r²SCAN molecular dynamics predicts that one impact of a neutral 4 eV Xe atom on bare Pt(111) (incident at 45° from the normal, on a line that passes 1.30 Å from Pt at the top and 0.93 Å from Pt at the top, slab at 0 K) (remark: one trajectory, not a mean) has a maximum xenon penetration past the outermost surface atom (negative if short of it) of -1.96 Å, a smallest projectile–Pt internuclear distance during the collision of 2.34 Å and a largest kinetic energy acquired by a recoiling Pt atom of the target of 0.61 eV.